Relaxed structures from a DFT study of interstitial O near the interface of amorphous HfO2 on amorphous In3GaZn2O8

They can include metastable forms and reference structures, such as a clean host or a free molecule. Learned potentials proposed many of the starting structures, and made any amorphous part.

A periodic cell (Ga10Hf40In30O161Zn20, charge -1, net moment 1 μB), relaxed in r2SCAN:
261
Lattice="11 0 0 0 11 0 0 0 26.6804" pbc="T T T"
O 7.886 1.036 0.042
In 1.807 9.169 0.092
O 4.422 5.66 0.37
O 4.609 0.283 0.663
Ga 0.914 4.069 0.737
O 3.568 8.246 0.792
In 9.652 1.881 0.939
O 10.535 5.406 0.912
Zn 5.054 2.073 1.073
O 0.512 7.757 1.05
O 7.026 9.674 1.28
O 7.051 5.425 1.61
O 8.951 7.458 1.748
Zn 7.007 7.597 1.709
In 9.816 9.43 1.737
In 2.05 0.942 1.803
O 0.838 10.19 1.828
O 0.654 2.573 1.902
In 4.875 9.636 1.95
O 1.992 5.071 1.955
Zn 7.213 0.464 2.088
In 3.743 6.538 2.128
O 9.206 0.332 2.425
O 3.595 2.273 2.444
In 8.959 5.259 2.369
Ga 0.792 6.466 2.387
O 6.462 2.362 2.468
Zn 5.976 4.194 2.557
O 9.197 3.176 2.785
O 5.377 7.722 2.869
O 3.167 10.495 3.014
Zn 3.027 3.875 3.313
O 2.158 7.351 3.301
O 4.623 5.08 3.537
O 5.843 10.843 3.531
O 10.582 5.923 3.663
In 1.616 9.279 3.694
Zn 4.279 0.969 3.834
Zn 7.751 2.419 3.95
O 10.375 9.125 3.885
In 0.035 3.369 3.994
O 0.663 1.307 4.317
O 7.961 5.662 4.276
In 9.961 0.128 4.501
In 9.299 7.414 4.61
In 5.8 6.647 4.706
O 1.869 3.992 4.809
O 7.346 8.162 4.831
O 8.053 0.73 4.956
In 6.656 10 5.28
O 3.504 1.396 5.502
O 7.071 3.125 5.668
O 9.829 3.691 5.657
O 3.865 6.949 5.723
O 1.873 9.331 5.777
Ga 8.131 4.669 5.863
In 1.544 1.147 6.239
In 2.629 5.304 6.223
O 4.768 9.743 6.323
O 6.345 5.541 6.372
O 10.653 0.031 6.536
O 9.922 7.922 6.533
Ga 3.375 8.509 6.548
Ga 4.277 0.447 6.888
Zn 5.516 3.621 6.854
In 7.648 1.455 6.957
Zn 0.322 9.175 6.967
O 7.461 10.379 7.191
O 5.584 1.605 7.413
O 3.844 4.259 7.498
O 8.82 5.308 7.491
O 1.035 5.548 7.488
In 10.602 3.991 7.672
O 2.756 0.317 7.898
O 0.862 2.26 7.931
Ga 9.153 7.061 7.924
O 9.093 2.341 8.093
Zn 6.38 6.074 8.182
O 2.876 8.109 8.292
In 10.325 0.583 8.566
O 7.549 7.578 8.743
O 6.341 4.091 8.807
O 0.514 9.76 8.865
Zn 1.476 6.743 8.976
In 7.034 9.696 9.08
O 10.416 7.036 9.279
Zn 5.425 1.334 9.417
Zn 2.137 1.956 9.36
In 4.319 4.471 9.549
In 2.651 9.826 9.513
O 4.981 10.399 9.589
O 7.292 1.205 9.702
In 8.032 3.372 9.744
O 9.062 10.037 9.728
O 10.067 4.25 9.808
O 5.282 6.441 9.818
O 3.99 2.455 9.893
O 2.655 5.647 10.237
Ga 10.518 8.804 10.252
O 10.44 1.208 10.523
O 2.316 0.469 10.744
O 1.338 8.001 10.721
Ga 9.812 5.919 10.775
In 7.016 7.077 10.999
In 3.755 7.216 11.069
In 8.536 0.572 11.249
O 1.654 2.971 11.197
O 8.013 5.272 11.16
O 6.652 9.105 11.163
O 9.173 7.671 11.331
In 10.607 3.041 11.6
O 3.55 9.169 11.585
Ga 5.155 10.143 11.555
O 8.495 2.702 11.762
Zn 0.769 0.394 11.86
In 3.559 1.931 11.941
O 4.048 4.079 12.102
In 2.028 4.799 12.116
O 10.812 9.698 12.075
O 5.433 0.902 12.229
O 10.872 5.257 12.185
O 5.375 6.771 12.524
In 1.337 8.344 12.793
Zn 8.051 4.225 12.894
O 8.075 10.709 13.043
In 9.13 8.805 13.1
O 10.801 1.514 13.157
O 2.564 6.587 13.216
Ga 4.983 5.113 13.261
O 2.59 1.002 13.571
O 5.2 9.862 13.667
O 6.396 4.097 13.783
O 10.699 7.516 13.891
O 1.206 3.924 13.965
O 7.711 7.684 14.033
Zn 5.86 8.053 13.965
Hf 6.349 0.427 14.22
Zn 3.372 10.375 14.337
O 9.196 4.598 14.407
Hf 10.971 5.597 14.392
Zn 9.749 0.718 14.672
Hf 1.159 2.029 14.706
O 2.234 8.775 14.674
O 4.312 5.293 15.001
O 5.178 1.932 15.076
Hf 3.122 6.98 15.344
O 8.057 0.413 15.404
O 0.455 10.938 15.362
Zn 8.278 6.709 15.541
O 4.882 7.976 15.643
O 10.397 2.415 15.677
Hf 5.81 3.883 15.76
O 1.471 5.912 15.852
O 2.432 2.402 16.242
O 5.823 10.77 16.172
O 9.981 5.952 16.266
O 3.08 10.747 16.28
O 7.473 2.784 16.37
Hf 9.231 3.875 16.433
O 6.963 5.428 16.358
Hf 1.338 9.736 16.652
Hf 4.325 1.216 16.852
O 7.618 7.936 17.009
Hf 5.788 8.93 17.18
Hf 7.768 0.905 17.331
O 4.673 3.381 17.337
O 2.505 7.835 17.274
O 10.787 8.291 17.352
O 0.102 4.09 17.602
O 9.465 10.682 17.65
Hf 0.634 6.424 17.688
Hf 1.975 3.309 17.941
O 8.59 4.621 18.225
O 5.926 1.258 18.334
O 9.188 2.05 18.314
Hf 7.053 6.011 18.328
Hf 9.016 8.798 18.301
O 5.282 7.363 18.387
O 4.458 9.879 18.492
O 7.2 10.006 18.485
O 1.25 10.662 18.45
O 3.342 1.876 18.678
O 2.17 5.181 18.715
O 0.849 2.108 19.132
Hf 10.442 0.544 19.254
O 5.948 4.814 19.324
Hf 3.566 8.108 19.319
Hf 5.23 2.994 19.465
Hf 10.013 3.661 19.459
O 10.637 5.842 19.494
O 8.326 7.176 19.451
O 1.435 7.678 19.666
O 9.954 9.481 19.977
Hf 5.876 10.665 20.023
Hf 2.485 0.625 20.055
O 6.788 2.453 20.555
O 4.49 0.972 20.742
Hf 1.482 5.777 20.659
O 3.58 6.592 20.684
O 2.695 9.655 20.666
O 9.804 1.932 20.792
O 8.7 4.469 20.766
O 5.068 8.989 20.861
O 0.632 0.146 20.98
O 0.513 3.974 21
O 4.234 3.675 21.129
Hf 9.25 6.337 21.138
Hf 0.663 9.041 21.157
O 7.341 10.664 21.313
O 2.307 1.874 21.679
O 0.05 6.963 21.843
O 7.982 7.62 22.036
Hf 0.363 2.133 22.07
Hf 7.443 3.496 22.067
Hf 4.342 5.427 22.214
O 6.365 5.236 22.319
Hf 3.861 9.055 22.51
O 2.213 5.636 22.552
Hf 8.233 9.551 22.61
Hf 4.13 2.05 22.684
O 1.911 8.492 22.711
O 10.228 9.42 22.741
O 8.804 5.385 23.093
O 4.283 10.853 23.155
O 6.055 2.476 23.271
O 4.784 7.407 23.321
O 8.587 2.757 23.621
O 3.904 4.005 23.604
O 0.57 0.665 23.69
O 0.306 3.224 23.777
Hf 7.219 6.613 23.755
Hf 1.398 6.876 23.889
O 7.345 8.622 24.205
O 8.567 10.822 24.262
O 3.191 1.693 24.496
Hf 9.648 4.252 24.668
Hf 10.441 10.275 24.676
O 5.709 5.673 24.892
O 10.96 5.897 24.913
O 3.158 9.08 24.928
O 6.068 0.446 25.052
Hf 7.112 2.158 25.067
O 2.841 6.247 25.099
Hf 1.161 1.882 25.232
O 0.436 8.446 25.183
Hf 4.077 10.925 25.319
O 8.451 6.266 25.452
Hf 3.941 4.328 25.571
Hf 4.505 7.434 25.619
O 5.389 9.268 25.804
Hf 7.277 9.964 25.877
O 8.129 3.722 25.958
O 5.456 3.051 26.12
O 10.747 0.62 26.16
O 10.693 3.163 26.206
O 2.271 3.449 26.281
Hf 10.065 7.139 26.34
O 9.282 9.167 26.305
O 2.231 0.29 26.384
Zn 6.882 5.211 26.412
O 6.391 7.523 26.524

A periodic cell (Ga10Hf40In30O161Zn20, charge -1, net moment 1 μB), relaxed in r2SCAN:
261
Lattice="11 0 0 0 11 0 0 0 26.6804" pbc="T T T"
O 7.878 1.007 0.043
O 4.378 5.651 0.346
In 1.675 9.252 0.29
O 8.301 6.747 0.454
O 4.945 0.026 0.565
Ga 0.891 4.088 0.72
O 3.397 8.182 0.716
O 10.584 5.442 0.929
Zn 5.081 1.894 1.046
In 9.627 1.873 0.962
O 0.213 7.839 1.185
O 7.576 9.642 1.41
O 6.864 5.122 1.721
Zn 7.005 7.659 1.674
O 0.575 2.644 1.9
In 9.703 9.373 1.91
In 4.753 9.478 1.936
O 0.753 10.219 1.935
O 1.974 5.021 2.021
In 1.859 0.979 2.09
In 3.694 6.431 2.136
Zn 7.255 0.34 2.288
O 3.558 2.212 2.371
In 8.826 5.353 2.357
Ga 0.705 6.428 2.396
O 9.27 0.427 2.51
O 6.263 2.1 2.684
O 9.098 3.223 2.741
Zn 5.855 3.965 2.747
O 8.758 7.573 2.66
O 5.353 7.614 2.824
O 3.146 10.448 3.015
O 2.103 7.344 3.23
Zn 2.955 3.764 3.371
O 5.84 10.558 3.519
O 4.511 4.995 3.623
Zn 4.436 0.93 3.736
O 10.585 5.727 3.689
In 1.612 9.239 3.818
Zn 7.805 2.379 3.958
In 10.939 3.515 3.961
O 10.449 9.193 4.064
O 0.736 1.363 4.213
O 7.896 5.589 4.336
In 10.021 0.201 4.552
In 5.776 6.529 4.729
In 9.196 7.419 4.685
O 8.037 0.641 4.957
O 1.847 3.785 4.96
O 7.206 7.994 5.233
O 3.603 1.4 5.385
In 6.646 9.906 5.362
O 7.048 3.037 5.652
O 9.782 3.603 5.688
O 3.867 6.87 5.8
Ga 8.072 4.598 5.884
O 1.923 9.141 5.877
In 1.62 1.536 6.15
In 2.635 5.231 6.278
O 6.251 5.377 6.408
O 4.755 9.722 6.398
O 10.798 0.166 6.529
O 9.907 7.98 6.553
Ga 3.436 8.426 6.658
Ga 4.255 0.452 6.828
Zn 5.472 3.537 6.886
Zn 0.313 9.251 6.934
In 7.652 1.424 6.957
O 7.495 10.365 7.232
O 5.583 1.553 7.428
O 8.78 5.354 7.457
O 0.999 5.593 7.457
O 3.77 4.117 7.56
In 10.541 4.043 7.69
O 2.72 0.463 7.812
O 0.872 2.394 7.939
Ga 9.106 7.118 7.917
O 9.073 2.33 8.118
Zn 6.458 6.023 8.163
O 3.01 8.112 8.476
In 10.394 0.628 8.554
O 6.353 4.027 8.827
O 7.521 7.593 8.762
O 0.552 9.764 8.863
Zn 1.37 6.702 9.003
In 7.052 9.727 9.124
O 10.36 7.043 9.271
Zn 5.422 1.314 9.425
Zn 2.132 2.097 9.376
In 2.659 10.015 9.412
In 4.361 4.444 9.589
O 4.905 10.397 9.608
O 7.282 1.127 9.74
O 9.107 10.041 9.735
In 8.029 3.334 9.782
O 10.035 4.27 9.814
O 5.333 6.391 9.761
O 4.011 2.444 9.928
O 2.678 5.651 10.18
Ga 10.53 8.801 10.262
O 10.465 1.251 10.511
In 3.733 7.403 10.594
O 2.296 0.545 10.731
O 1.262 7.878 10.741
Ga 9.778 5.939 10.787
In 6.983 7.083 11.043
O 6.582 9.108 11.143
O 1.657 3.035 11.184
O 7.986 5.278 11.173
In 8.593 0.564 11.262
O 9.141 7.686 11.34
In 10.62 3.076 11.633
O 3.458 9.161 11.589
Ga 5.087 10.138 11.582
O 8.504 2.697 11.783
Zn 0.772 0.397 11.859
In 3.554 1.962 11.965
O 4.046 4.102 12.088
In 2.045 4.876 12.072
O 10.838 9.698 12.063
O 5.407 0.899 12.241
O 10.867 5.276 12.17
O 5.255 6.83 12.46
In 1.383 8.35 12.78
Zn 8.082 4.251 12.906
O 8.069 10.686 13.033
In 9.139 8.8 13.116
O 10.787 1.503 13.151
Ga 4.986 5.171 13.214
O 2.253 6.487 13.44
O 2.578 0.993 13.564
O 6.401 4.156 13.749
O 5.174 9.855 13.653
O 1.196 3.897 13.928
O 10.691 7.577 13.922
Zn 5.81 8.031 13.944
O 7.673 7.67 13.999
Hf 6.347 0.414 14.202
O 9.262 4.638 14.381
Hf 0.073 5.658 14.373
Zn 3.365 10.377 14.354
Zn 9.754 0.706 14.679
Hf 1.155 2.04 14.69
O 2.249 8.777 14.698
O 5.201 1.944 15.048
O 4.325 5.316 14.969
O 8.057 0.409 15.396
Hf 3.108 6.964 15.376
O 0.453 10.93 15.361
Zn 8.297 6.729 15.515
O 10.397 2.401 15.681
Hf 5.826 3.908 15.72
O 4.877 7.978 15.655
O 1.513 5.838 15.94
O 5.809 10.764 16.148
O 2.44 2.416 16.217
O 10.019 5.99 16.242
O 7.5 2.81 16.333
O 6.961 5.458 16.338
O 3.078 10.763 16.294
Hf 9.259 3.906 16.375
Hf 1.339 9.745 16.651
Hf 4.332 1.239 16.819
O 7.634 7.953 17.006
Hf 5.798 8.936 17.176
Hf 7.782 0.929 17.314
O 4.694 3.398 17.307
O 2.498 7.84 17.305
O 10.791 8.306 17.361
O 0.086 4.088 17.597
Hf 0.62 6.437 17.684
O 9.48 10.69 17.652
Hf 1.96 3.313 17.916
O 8.606 4.643 18.168
O 5.931 1.273 18.288
O 9.177 2.043 18.333
Hf 7.064 6.013 18.315
Hf 9.024 8.813 18.311
O 5.291 7.383 18.396
O 4.48 9.895 18.513
O 7.216 10.031 18.494
O 1.265 10.671 18.46
O 3.34 1.893 18.653
O 2.157 5.164 18.727
O 0.844 2.117 19.131
Hf 10.448 0.543 19.261
O 5.954 4.817 19.319
Hf 3.565 8.143 19.317
Hf 5.232 2.992 19.418
Hf 10.002 3.661 19.431
O 10.641 5.858 19.491
O 8.324 7.185 19.456
O 1.438 7.702 19.705
Hf 2.495 0.633 20.042
O 10.004 9.474 19.979
Hf 5.91 10.695 20.029
O 6.793 2.405 20.506
Hf 1.492 5.773 20.634
O 3.586 6.591 20.63
O 4.501 1.006 20.697
O 8.636 4.492 20.663
O 2.717 9.67 20.699
O 9.789 1.943 20.796
O 5.112 9.034 20.896
O 0.639 0.156 20.997
O 0.462 3.994 21.013
O 4.234 3.66 21.092
Hf 9.281 6.329 21.11
Hf 0.688 9.051 21.194
O 7.356 10.656 21.366
O 2.302 1.905 21.654
O 0.085 6.972 21.868
Hf 7.508 3.419 22.009
Hf 0.36 2.13 22.068
Hf 4.359 5.439 22.138
O 8.046 7.639 22.055
O 6.372 5.13 22.329
O 2.252 5.592 22.512
Hf 4.136 2.102 22.627
Hf 3.944 9.086 22.567
Hf 8.185 9.564 22.711
O 1.996 8.519 22.784
O 10.207 9.405 22.796
O 8.825 5.275 22.957
O 4.204 10.988 23.087
O 6.108 2.372 23.234
O 4.892 7.285 23.206
O 8.685 2.631 23.522
O 4.036 4.053 23.612
Hf 7.145 6.593 23.623
O 0.595 0.669 23.714
O 0.36 3.219 23.78
Hf 1.42 6.838 23.831
O 7.165 8.619 24.247
O 8.568 10.852 24.328
O 3.178 1.788 24.495
Hf 9.653 4.208 24.565
Hf 10.476 10.257 24.702
O 3.796 9.14 24.812
O 0.014 5.848 24.87
O 6.099 0.201 24.992
Hf 7.217 1.96 24.956
O 2.884 6.282 25.027
O 5.845 5.815 25.073
O 8.571 6.235 25.076
O 0.638 8.484 25.223
Hf 4.093 0.082 25.258
Hf 1.158 1.892 25.257
Hf 3.987 4.246 25.584
Hf 4.531 7.374 25.638
O 8.047 3.681 25.745
Hf 7.336 9.882 26.032
O 5.412 2.862 26.074
O 10.806 0.597 26.199
O 10.636 3.162 26.189
Hf 10.099 7.098 26.239
O 9.338 9.111 26.173
O 2.242 3.506 26.254
O 2.341 0.272 26.454
Zn 6.991 5.14 26.51
O 5.951 8.419 26.655

A periodic cell (Ga10Hf40In30O161Zn20), relaxed in r2SCAN:
261
Lattice="11 0 0 0 11 0 0 0 26.6804" pbc="T T T"
O 7.922 0.978 0.009
O 4.322 5.702 0.319
In 1.723 9.31 0.318
O 4.93 0.056 0.555
Ga 0.847 4.087 0.744
O 3.424 8.221 0.718
O 10.544 5.462 0.913
In 9.635 1.847 0.969
Zn 4.987 1.912 1.09
O 0.325 7.835 1.196
O 7.529 9.641 1.437
O 6.908 5.255 1.563
Zn 6.941 7.491 1.573
O 0.537 2.663 1.941
In 9.668 9.383 1.87
In 4.792 9.5 1.942
O 0.732 10.246 1.936
O 1.95 5.032 2.006
In 3.67 6.465 2.118
Zn 7.229 0.394 2.24
In 1.778 1.003 2.312
In 8.841 5.285 2.328
O 3.511 2.183 2.448
Ga 0.717 6.427 2.432
O 8.755 7.464 2.407
O 9.249 0.421 2.515
O 6.304 2.194 2.612
O 9.077 3.205 2.742
Zn 5.929 4.065 2.655
O 5.334 7.621 2.807
O 3.123 10.412 3.031
O 2.109 7.316 3.285
Zn 2.982 3.802 3.376
O 5.823 10.631 3.511
O 4.544 5.013 3.55
O 10.555 5.746 3.687
Zn 4.376 0.901 3.789
In 1.582 9.206 3.824
Zn 7.757 2.384 3.976
In 10.925 3.522 3.992
O 10.383 9.15 3.988
O 0.694 1.334 4.25
O 7.854 5.564 4.274
In 9.964 0.157 4.561
In 9.149 7.403 4.562
In 5.73 6.554 4.718
O 1.833 3.827 4.919
O 8.005 0.656 4.968
O 7.197 8.029 5.077
In 6.623 9.925 5.35
O 3.538 1.368 5.423
O 7.022 3.046 5.672
O 9.748 3.606 5.682
O 3.831 6.872 5.786
Ga 8.04 4.616 5.868
O 1.875 9.145 5.879
In 1.573 1.428 6.205
In 2.599 5.23 6.287
O 6.245 5.415 6.385
O 4.729 9.708 6.373
O 10.748 0.121 6.527
O 9.857 7.947 6.476
Ga 3.398 8.424 6.656
Ga 4.233 0.428 6.859
Zn 5.456 3.548 6.883
Zn 0.258 9.197 6.944
In 7.619 1.426 6.981
O 7.465 10.357 7.225
O 5.551 1.549 7.428
O 8.754 5.337 7.451
O 0.969 5.577 7.469
O 3.764 4.134 7.552
In 10.516 4.024 7.691
O 2.696 0.41 7.838
O 0.844 2.362 7.945
Ga 9.097 7.104 7.88
O 9.062 2.321 8.116
Zn 6.448 6.014 8.163
O 2.986 8.095 8.468
In 10.348 0.601 8.566
O 7.514 7.587 8.738
O 6.338 4.024 8.81
O 0.514 9.745 8.853
Zn 1.359 6.698 9.009
In 7.026 9.703 9.115
O 10.34 7.042 9.25
Zn 5.401 1.304 9.433
Zn 2.1 2.075 9.393
In 2.621 9.973 9.445
In 4.345 4.436 9.587
O 4.896 10.385 9.602
O 7.266 1.146 9.726
O 9.075 10.039 9.733
In 8.01 3.336 9.785
O 10.022 4.261 9.81
O 5.327 6.381 9.761
O 3.985 2.436 9.919
O 2.666 5.648 10.184
Ga 10.501 8.79 10.261
O 10.442 1.239 10.518
In 3.738 7.382 10.62
O 2.277 0.529 10.74
O 1.247 7.891 10.732
Ga 9.77 5.932 10.777
In 6.978 7.073 11.039
O 6.57 9.094 11.138
O 1.644 3.026 11.187
O 7.979 5.27 11.17
In 8.559 0.565 11.259
O 9.135 7.678 11.334
In 10.606 3.069 11.63
O 3.449 9.154 11.585
Ga 5.08 10.131 11.579
O 8.49 2.694 11.789
Zn 0.749 0.391 11.864
In 3.547 1.956 11.961
O 4.042 4.096 12.082
In 2.037 4.868 12.075
O 10.819 9.691 12.066
O 5.405 0.895 12.231
O 10.857 5.271 12.169
O 5.247 6.826 12.456
In 1.369 8.345 12.78
Zn 8.088 4.252 12.914
O 8.046 10.675 13.025
In 9.129 8.795 13.114
O 10.792 1.509 13.16
Ga 4.979 5.165 13.211
O 2.265 6.494 13.43
O 2.588 0.997 13.569
O 5.171 9.854 13.647
O 6.404 4.167 13.751
O 1.207 3.908 13.931
O 10.684 7.57 13.924
Zn 5.809 8.03 13.939
O 7.669 7.663 14.001
Hf 6.353 0.41 14.193
Zn 3.366 10.375 14.348
O 9.256 4.645 14.399
Hf 0.068 5.653 14.377
Zn 9.772 0.725 14.692
Hf 1.17 2.049 14.688
O 2.243 8.78 14.702
O 4.332 5.319 14.97
O 5.219 1.949 15.053
O 8.071 0.422 15.388
Hf 3.117 6.968 15.37
O 0.472 10.951 15.375
Zn 8.305 6.723 15.511
O 10.418 2.426 15.683
Hf 5.839 3.914 15.718
O 4.886 7.981 15.658
O 1.52 5.847 15.937
O 5.828 10.762 16.142
O 2.467 2.412 16.212
O 7.509 2.817 16.342
O 10.025 5.988 16.26
O 3.102 10.757 16.295
Hf 9.268 3.907 16.404
O 6.984 5.452 16.356
Hf 1.357 9.751 16.648
Hf 4.349 1.236 16.812
O 7.655 7.955 17.013
Hf 5.821 8.94 17.169
Hf 7.808 0.938 17.306
O 4.701 3.418 17.313
O 2.519 7.843 17.313
O 10.811 8.31 17.365
O 0.115 4.107 17.61
O 9.504 10.692 17.647
Hf 0.63 6.438 17.681
Hf 1.998 3.324 17.903
O 8.619 4.639 18.217
O 5.955 1.282 18.279
O 9.225 2.062 18.292
Hf 7.08 6.024 18.323
Hf 9.045 8.819 18.312
O 5.313 7.389 18.398
O 4.511 9.902 18.515
O 7.243 10.041 18.497
O 1.301 10.67 18.469
O 3.37 1.902 18.654
O 2.186 5.174 18.728
O 0.891 2.128 19.122
Hf 10.489 0.554 19.237
O 5.982 4.827 19.346
Hf 3.581 8.154 19.295
Hf 5.252 2.998 19.395
Hf 10.041 3.665 19.435
O 10.67 5.864 19.512
O 8.359 7.184 19.46
O 1.458 7.714 19.716
O 10.024 9.479 19.99
Hf 5.942 10.707 20.026
Hf 2.527 0.656 20.056
O 6.835 2.411 20.478
Hf 1.522 5.771 20.62
O 3.614 6.609 20.62
O 4.538 1.028 20.699
O 9.833 1.933 20.739
O 2.752 9.685 20.698
O 8.732 4.502 20.757
O 5.156 9.058 20.907
O 0.667 0.169 20.999
O 0.502 3.984 21.029
O 4.274 3.659 21.088
Hf 9.305 6.359 21.128
Hf 0.726 9.069 21.175
O 7.382 10.684 21.386
O 2.33 1.905 21.696
O 0.117 6.976 21.886
Hf 7.515 3.418 21.973
O 8.022 7.656 22.029
Hf 0.361 2.132 22.073
Hf 4.404 5.45 22.106
O 6.415 5.14 22.314
O 2.295 5.596 22.497
Hf 4.177 2.129 22.63
Hf 3.981 9.101 22.561
Hf 8.229 9.549 22.678
O 2.027 8.538 22.783
O 10.243 9.399 22.807
O 4.215 0.013 23.088
O 8.839 5.404 23.101
O 4.957 7.291 23.185
O 6.212 2.325 23.252
O 8.898 2.602 23.318
O 4.103 4.064 23.588
Hf 7.129 6.609 23.637
O 0.631 0.671 23.719
O 0.455 3.231 23.803
Hf 1.431 6.851 23.777
O 7.264 8.635 24.267
O 8.633 10.917 24.291
O 3.271 1.859 24.546
Hf 9.743 4.172 24.512
Hf 7.517 1.722 24.738
Hf 10.548 10.254 24.699
O 3.868 9.137 24.785
O 0.027 5.872 24.86
O 6.163 0.177 24.986
O 2.893 6.285 24.984
O 5.882 5.838 25.083
Hf 4.135 0.084 25.235
O 8.548 6.305 25.246
O 0.676 8.49 25.234
Hf 1.207 1.869 25.283
O 8.053 3.558 25.523
Hf 3.865 4.283 25.555
Hf 4.544 7.363 25.64
Hf 7.358 9.849 26.067
O 10.818 0.605 26.198
O 10.617 3.159 26.201
O 9.395 9.151 26.218
O 2.337 0.223 26.304
O 5.312 3.121 26.321
O 2.183 3.507 26.279
Hf 10.246 7.134 26.266
Zn 6.709 4.634 26.436
O 8.268 6.728 26.645
O 5.973 8.399 26.661
